DFT results

With rev-vdW-DF2, we obtain for CH₃C(N)NC/Ir(111) a shortest C-Ir distance (adsorbate C, surface Ir) of 2.05 Å, a shortest N-Ir distance (adsorbate N, surface Ir) of 2.02 Å, a maximum C-N bond length within the adsorbate of 1.41 Å, an intra-adsorbate C–C bond length of 1.49 Å and a maximum C-H bond length within the adsorbate of 1.10 Å.